Calculated properties

Formula	Space group	Theory	c44 [GPa]	ν_H	Polycrystalline P-wave velocity [km/s]	Transverse elastic wave velocity in the polycrystal [km/s]	Debye temperature from elastic constants [K]
Ga₇P₂Bi₄Sb	R3m, rhombohedral	MACE-MPA-0 (machine-learned potential)	16.96	0.336	3.421	1.701	185.5